First-principles data

PBEsol gives ordered Ba0.25Ca0.75O (C2/m) (-0.75% biaxial strain in the (010) plane) an a-axis lattice constant of 11.54 Å, a lattice parameter b of 3.503 Å, a lattice parameter c of 6.139 Å, a density of 4.372 g/cm^3, a ⟨dNN⟩ of 2.368 Å and a minimum first-shell distance around Ba of 2.601 Å.
MACE-MPA-0 (machine-learned potential) predicts that AlGa3In2N6 (Cm) has a volume of 12.8 A^3/atom.
PBEsol predicts that Al4Ni3Pt (R3) (at 1.5 GPa) has a DOS near EF (about ±0.2 eV) of 0.252 states/eV per atom.
When TiO2 (P42/mnm) is measured, the C44 is 120 GPa (rutile, single crystal) and the Poisson's ratio is 0.28 (rutile). GFN1-xTB (tight binding) gives rutile titanium(IV) oxide an elastic stiffness coefficient c44 of 102.5 GPa and an isotropic Poisson ratio (VRH) of 0.249.